First-principles data

Compound & Space group & Case & Method & Remark & Result \\
\hline
TaRh & Pmma & (100) surface, 6.8 Å film & DFT (r2SCAN) & - & work function 4.7 eV \\
AlGaTe5 & I-4 & - & r2SCAN+D3(BJ) & - & hole mass (harmonic mean over directions) 0.435 m_e; energy of mixing from Ga2Te5 and Al2Te5 in the I4/m structure 1.230 meV/atom \\
Zr2Pd4ZnAl & P-3m1 & (10-10) surface, 3.7 Å film & DFT (PBEsol) & - & work function 4.0 eV \\
Ga2Al6B8CN15 & P1 & - & DFT (PBEsol) & doubtful & largest spin moment on one atom 0.063 μB \\
CuHfNS & R-3m & O-for-S substitution (O_S), substitution level 1/8 & B3PW91 & - & theoretical widest gap near the Fermi level 2.203 eV; theoretical gap between filled and empty levels 2.203 eV \\
Ta3Ga2N & P4_132 & - & DFT (PBEsol) & - & bulk modulus 228 GPa \\
Co3Ni2 (11-20) surface & R-3m & film 3.7 angstroms in thickness & DFT (r2SCAN) & - & surface energy 2.6 J/m2 \\
CaYIr2Ga (100) surface & Imm2 & film 10.1 angstroms in thickness & r2SCAN+D3(BJ) & - & surface energy 1.6 J/m2 \\